Simulation summary

With HSEsol, we obtain for a 2D sheet of ordered PtS0.5Se1.5 (remark: doubtful) an electron affinity χ of 4.45 eV.
With DFT (PBEsol), we obtain for RbMgBO3 (P2_13) a photon energy at which the absorption coefficient reaches 10 μm⁻¹ of 6.160 eV, a R(589 nm) of 6.473 %, a n(589 nm) of 1.683, an Im(ñ) at 589 nm of 0.000, a n(193 nm) of 2.025 and an Im(ñ) at 193 nm of 0.195.
Calculations on the Fe-Ni compound FeNi7 (I4/mmm) with r2SCAN meta-GGA yield an electronic DOS in a window of about ±0.4 eV centered on the Fermi energy of 0.870 states/eV per atom and a maximum local spin moment of 3.087 μB.
Calculations on a 2D sheet of hafnium telluride (Hf3Te2) (I4/mmm) (N = 2 layers) with rVV10 yield a cleavage energy of 0.57 J/m2.
Calculations on sodium copper zirconium sulfide (Na2Cu2ZrS4) (C2/m) with HSE06 hybrid DFT yield a min. internuclear distance of 2.289 angstrom.
With HSEsol, we obtain for the (001) surface plane of Ta-Nb compound Ta2Nb9 (C2/m) (thickness t = 12.4 Å) a vacuum work function of 3.92 eV.
With SCAN, we obtain for TaVMn2Ir2Al2 (P-4m2) an electronic DOS in a window of about ±0.4 eV centered on the Fermi energy of 0.133 states/eV per atom.
With SCAN, we obtain for bromine substituting for sulfur (site 1 of 3) in HfSnS3Se (Imm2) (substituted fraction x = 1/12) (remark: doubtful: it includes the strain energy of another functional's geometry) a substitution energy of -0.60 eV.
Calculations on the (111) surface of Sc6Sn2O (Fm-3m) (10.2 Å film) with DFT-LDA yield a vacuum work function of 3.51 eV.
With r2SCAN meta-GGA, we obtain for the (100) surface plane of yttrium iron arsenide (YFe4As2) (P4_2/mnm) (thickness t = 10.7 Å) an electronic DOS in a window of about ±0.2 eV centered on the Fermi energy of 0.529 states/eV per atom, a spin polarisation near the Fermi level of -44.86 % and a maximum local spin moment of 3.047 μB.
Calculations on antimony substituting for sulfur (site 2 of 2) in scandium indium sulfide (Sc3InS6) (R3) (substituted fraction x = 1/24) with DFT (PBEsol) yield a substitution energy of 3.14 eV.
Calculations on CsRbAu2S4 (P4/m) with DFT (PBEsol) yield a K0 of 26 GPa.
Calculations on yttrium molybdenum copper oxide (YMo4Cu3O12) (Im-3) with MACE-MPA-0 (machine-learned potential) yield a mean atomic volume of 11.5 Å³ per atom.
Calculations on the (100) surface plane of chromium phosphide (CrP2) (C2/m) (thickness t = 14.1 Å) with r2SCAN meta-GGA yield a surface energy γ of 1.50 J/m2.
With DFT (PBEsol), we obtain for the Hf-Ni-Zn compound Hf2Ni2Zn3 (C2/m) a lowest zone-center optical phonon frequency (negative if imaginary) of 106.7 cm⁻¹.
With BEEF-vdW, we obtain for the Cs-Ga compound Cs2Ga3 (I4/mmm) (remark: doubtful: it includes the strain energy of another functional's geometry) a heat of formation of -0.13 eV atom⁻¹.
With mBEEF, we obtain for tantalum substituting for magnesium in akimotoite (MgSiO3) (R-3) (substituted fraction x = 1/8) (remark: doubtful: it includes the strain energy of another functional's geometry) a substitution energy of 6.97 eV.
With GFN1-xTB (tight binding), we obtain for Ti8C3P2N3 (P-3m1) a G_Hill of 87.60 GPa, a Young's modulus (Voigt–Reuss–Hill average) of 229.6 GPa, a stiffness matrix element C11 of 311.8 GPa, a stiffness matrix element C12 of 138.6 GPa, a stiffness matrix element C13 of 152.0 GPa and a stiffness matrix element C33 of 312.0 GPa.
Calculations on Gd2Au2Sn (P4/mbm) with HSE06 hybrid DFT yield a calculated electronic band gap of 0.00 eV.
Calculations on Ag substituting for Al in AlN (Fm-3m) (1 in 27) with DFT-LDA yield a total spin moment per cell of 1.999 μB and a maximum local spin moment of 0.489 μB.
Calculations on a neutral zirconium-on-barium antisite defect (site 2 of 2) in barium zirconium tantalum oxide (Ba3Zr2TaO9) (P-3m1) (supercell of 30 atoms) with r2SCAN meta-GGA yield an average outward displacement of the defect's nearest neighbors of 0.003 angstrom and a largest host-atom relaxation distance of 0.737 angstrom.
Calculations on copper substituting for cobalt in iron cobalt germanide (Fe3Co4Ge) (P4/mmm) (substituted fraction x = 1/16) with r2SCAN+rVV10 yield an electronic DOS in a window of about ±0.4 eV centered on the Fermi energy of 0.335 states/eV per atom, a spin polarisation near the Fermi level of -10.01 %, a total spin moment per cell of 61.21 μB and a maximum local spin moment of 3.157 μB.
With r2SCAN+SOC, we obtain for lead substituting for zirconium in zirconium gallium nitride (Zr2GaN) (P6_3/mmc) (substituted fraction x = 1/16) a substitution energy of 3.73 eV.
Calculations on the Fe-Ga compound Fe7Ga3 (C2/m) with PET-OMat-S (machine-learned potential) yield a heat of formation of -0.11 eV atom⁻¹.
Calculations on the (110) surface of K2GeF6 (Fm-3m) (8.7 Å film) with HSE06 hybrid DFT yield an electron affinity χ of 1.72 eV.
With r2SCAN meta-GGA, we obtain for B19′ TiPd(010) surface (thickness t = 13.6 Å) an electronic DOS in a window of about ±0.2 eV centered on the Fermi energy of 1.188 states/eV per atom.
Calculations on ordered Zr0.75Ti0.25Pd3 (P-3m1) with SevenNet-l3i5 (machine-learned potential) yield a G_Hill of 49.29 GPa, a Young's modulus (Voigt–Reuss–Hill average) of 134.7 GPa, a maximum zone-centre phonon frequency ω_max of the modelled cell of 218.5 cm⁻¹, a ΔE_mix vs. P63/mmc TiPd3 and P63/mmc ZrPd3 of 8.259 meV/atom, a VRH Poisson's ratio of 0.366 and a vL (polycrystal) of 4.773 km s⁻¹.
Calculations on KCrSeTe(11-20) surface (R3m) (thickness t = 3.9 Å) with r2SCAN meta-GGA yield a maximum local spin moment of 3.189 μB.
Calculations on the Ce-Y-Ag-In compound CeYAg4In2 (P4/mmm) with DFT (PBEsol) yield a mean atomic volume of 20.9 Å³ per atom.
With r2SCAN+SOC, we obtain for the (101) surface plane of calcium tungsten nitride (Ca3W2N6) (I4/mmm) (thickness t = 11.4 Å) an IP of 4.07 eV.
With HSE06 hybrid DFT, we obtain for Co substituting for Rh in RhSn (P-3m1) (1 in 18) a substitution energy of 1.82 eV.
Calculations on palladium tin selenide (PdSnSe2) (R-3m) with SCAN+rVV10 yield an electronic DOS in a window of about ±0.2 eV centered on the Fermi energy of 0.579 states/eV per atom and a Fermi velocity averaged over the Fermi surface of 7.079 10⁵ m/s.